We ran r²SCAN on oxygen vacancy occupied by one hydrogen atom in low-density amorphous InGaZnO4 (ρ = 4.75 g/cm³) (total charge -1, r(H–Ga) = 1.66 Å, r(H–Zn) = 1.84 Å, r(H···O) = 2.49 Å to the nearest O) (remark: a learned potential made the glass; this method's wavenumbers just missed their lab check) and found that its ω_max of H (harmonic) is 1576 cm^-1 and its q_Bader(H) is -0.47 e.